a freestanding HfO2 membrane with (001) faces and 6 cation layers, derived from the monoclinic P21/c polymorph (2×1 lateral cell (53 Å²), no adsorbates, 2 substitutional Al at Hf sites and 1 V_O, dopants in the subsurface cation layer) was studied in one-shot HSE06 on r²SCAN+rVV10 orbitals and geometries (remark: the same calculation in r2SCAN+rVV10 missed its lab check), where its ΔE_seg vs. mid-slab site (< 0 if segregation is favored) equals -0.572 eV per Al.